First-principles data

With r2SCAN+U+rVV10, we obtain for Na2HgMnBr6 (R3) a net spin moment of 0.00 Bohr magnetons per atom.
With DFT-r2SCAN, we obtain for ZnS$_2$O$_7$ (P$\bar{1}$) a conduction-band density-of-states effective mass of 0.56 m_0, a CB effective density of states at room temperature of 1e+19 per cm³, a spacing of the two lowest CBs of 1.53 eV, an effective mass of a hole (m*$_h$) of 5.3 m_0, a hole density-of-states effective mass of 7.0 m_0 and an effective density of states at the valence band edge at room temperature of 4.7e+20 per cm³.